First-principles data

## HfN6Sr7 [No. 60]
an optimally tuned hybrid with spin-orbit coupling results
computed band gap: 2.16 eV

## MgO6Pb2U [No. 14]
DD-r2SCANH with spin-orbit coupling results
computed band gap: 2.83 eV

## Bi5CsS8 [No. 12]
HSE06 hybrid DFT results
computed band gap: 1.59 eV

## RbAgNb4P2S20 [P1], start: r²SCAN
GW (G₀W₀@r2SCAN) results
computed band gap: 2.69 eV

## Cu2SeSnTe2 [No. 44]
r2SCAN+rVV10 results
computed band gap: 0.00 eV

## Ca2InO6Ta [No. 146]
r2SCAN meta-GGA results
computed band gap: 4.72 eV

## potassium thiotellurite (K2TeS3) [No. 14]
HSE06 hybrid DFT results
computed band gap: 3.33 eV

## wolframite indium tantalate [No. 13]
HSE06 hybrid DFT results
computed band gap: 5.31 eV

## CaAl2Si2-type As2BaMg2
HSE06 hybrid DFT results
computed band gap: 1.66 eV

## hafnium silicate (HfSiO4) [No. 141]
HSE06 hybrid DFT results
computed band gap: 7.24 eV
measured: HfSiO4 (amorphous): band gap 6.0 eV

## Ag2S3SnTeZn [No. 8]
HSE06 hybrid DFT results
computed band gap: 0.93 eV

## SiTe [Cmc21]
an optimally tuned hybrid with spin-orbit coupling results
computed band gap: 1.04 eV
measured: SiTe (amorphous): optical gap 1.24 eV (mobility edge to mobility edge transition, pump-probe reflectivity)